Computed values

3R-silver indium oxide, -3% axial strain along [11-20] at fixed cross-section | HSE06 hybrid DFT | average nearest-neighbor distance 2.091 Å | d$_{min}$(O–first shell) 2.070 Å | d$_{max}$ from O to its first coordination shell 2.178 Å
ordered Ga$_{0.4}$Al$_{0.6}$As (space group Cm, monoclinic), -2.4% axial strain along [100] at fixed cross-section | HSE06 hybrid DFT | average nearest-neighbor distance 2.428 Å | d$_{min}$(Al–first shell) 2.425 Å | d$_{max}$ from Al to its first coordination shell 2.446 Å
magnesium gallium selenide (space group P-42m, tetragonal), using the MgAl$_2$Se$_4$ cell parameters | r2SCAN meta-GGA | average nearest-neighbor distance 2.447 Å | average Ga-site bond length (4 nearest neighbors) 2.428 Å
ordered CaS$_{0.5}$Se$_{0.5}$ (space group P4/mmm, tetragonal), +1.5% biaxial strain parallel to (001), zero out-of-plane strain | r2SCAN meta-GGA | average nearest-neighbor distance 2.914 Å | d$_{min}$(Ca–first shell) 2.914 Å | d$_{max}$ from Ca to its first coordination shell 2.958 Å
In$_2$Ga$_3$As$_4$Sb (space group Cm, monoclinic), using the In$_2$Al$_3$As$_4$Sb cell parameters | r2SCAN meta-GGA | average nearest-neighbor distance 2.512 Å | average Ga-site bond length (4 nearest neighbors) 2.509 Å
CdSnGeZnO$_4$ (space group Pm, monoclinic), sheared by +3% between the [010] and [001] axes | r2SCAN meta-GGA | average nearest-neighbor distance 2.000 Å | d$_{min}$(Ge–first shell) 1.934 Å | d$_{max}$ from Ge to its first coordination shell 2.570 Å
Hg$_7$Se$_4$Te$_3$ (space group R3m, rhombohedral), using the Pb$_7$Se$_4$Te$_3$ cell parameters | r2SCAN meta-GGA | average nearest-neighbor distance 2.655 Å | average Hg-site bond length (6 nearest neighbors) 3.325 Å
Al$_2$BP$_2$As (space group I-4m2, tetragonal), +2% axial strain along [100] at fixed cross-section | r2SCAN meta-GGA | average nearest-neighbor distance 2.248 Å | d$_{min}$(P–first shell) 2.123 Å | d$_{max}$ from P to its first coordination shell 2.357 Å
AcRhH$_6$ (space group R-3m, rhombohedral), -3% biaxial strain parallel to (0001), zero out-of-plane strain | HSE06 hybrid DFT | average nearest-neighbor distance 1.753 Å | d$_{min}$(Rh–first shell) 1.634 Å | d$_{max}$ from Rh to its first coordination shell 1.634 Å
In$_2$Ga$_2$AlAs$_5$ (space group I-4m2, tetragonal), using the In$_2$Ga$_2$AlSb$_5$ cell parameters | r2SCAN meta-GGA | average nearest-neighbor distance 2.706 Å | average As-site bond length (4 nearest neighbors) 2.734 Å
AgTi$_4$ (space group I4/mmm, tetragonal), sheared by +3% between the [100] and [001] axes | r2SCAN meta-GGA | average nearest-neighbor distance 2.826 Å | d$_{min}$(Ti–first shell) 2.812 Å | d$_{max}$ from Ti to its first coordination shell 2.982 Å
LiHfIrGe (space group F-43m, cubic), sheared by +3% between the [001] and [110] axes | r2SCAN meta-GGA | average nearest-neighbor distance 2.645 Å | d$_{min}$(Ir–first shell) 2.650 Å | d$_{max}$ from Ir to its first coordination shell 2.738 Å
La$_2$AgMg (space group Amm2, orthorhombic), using the Sr$_2$AgMg cell parameters | DFT (PBEsol) | average nearest-neighbor distance 3.127 Å | average La-site bond length (7 nearest neighbors) 3.505 Å
Sc$_2$S (space group P6$_3$/mmc, hexagonal), using the Sc$_2$Se cell parameters | r2SCAN meta-GGA | average nearest-neighbor distance 2.690 Å | average S-site bond length (6 nearest neighbors) 2.690 Å
SrMg$_5$ (space group P6/mmm, hexagonal), using the SrIn$_5$ cell parameters | DFT (PBEsol) | average nearest-neighbor distance 3.129 Å | mean first-shell distance at the Mg site 3.340 Å
SrRu$_2$Ga$_3$ (space group P6/mmm, hexagonal), using the CaRu$_2$Ga$_3$ cell parameters | r2SCAN meta-GGA | average nearest-neighbor distance 2.650 Å | average Sr-site bond length (18 nearest neighbors) 3.324 Å